DFT results

- Cs2CaI2Cl2 (space group I4/mmm): HSE06 hybrid DFT (remark: doubtful: the cell and its end members may not have kept one structure) energy relative to the composition-weighted average of Cs2CaI4 and Cs2CaCl4 in their I4/mmm forms 64.73 meV atom⁻¹